Calculated properties

C10H16CaCuO10 (P-1) / r2SCAN+rVV10 / hole eff. mass (15° from c) 46 m₀
In2Pt3PdTe6 (P-3m1, No. 164) / r2SCAN+rVV10 / per-atom electron population of the occupied Pd(4d) states 9.1 / E_F-referenced center of mass of the occupied Pd 4d partial DOS -3.70 eV / per-atom electron population of the occupied Pt(5d) states 8.9 / E_F-referenced center of mass of the occupied Pt 5d partial DOS -4.08 eV / per-atom electron population of the occupied In(5s) states 1.5 / E_F-referenced center of mass of the occupied In 5s partial DOS -5.09 eV
Ca2O2F5 (Cmmm, No. 65) / r²SCAN / d_NN(O–O) 1.15 Å / nearest-neighbour bond length d(Ca–F) 2.16 Å
BaLa4Te5 (C2/m) / r2SCAN+rVV10 / volume per atom 35.2 Å³/atom
Hg4InBr (P-1) / HSE06 / theoretical band gap E_g 0.00 eV
K4CrO10N2 (P21/c, No. 14) / r²SCAN / V_zz at the Cr nucleus -0.86 ×10²¹ V/m² / quadrupole asymmetry parameter for chromium 0.35 / magnitude of the Cr quadrupole coupling constant 3.14 MHz / highest NQR transition frequency for Cr 1.60 MHz
In4Pt4Sr3 (Immm, No. 71) / r²SCAN / average Bader charge of Sr 1.39 e / average Bader charge of Pt -1.41 e / average Bader charge of In 0.37 e
Al2Pd2Ir (Cmmm, No. 65) / r²SCAN / unscreened Drude plasma frequency ħω_p 5.50 eV / smallest principal Drude plasma energy ħω_p 5.12 eV / energy of the lowest plasmon mode 19.61 eV / −Re(ε)/Im(ε) at a wavelength of 633 nm 0.12 / solar absorptance α_s (opaque) 43 % / T_lum (film thickness 10 nm) 30 %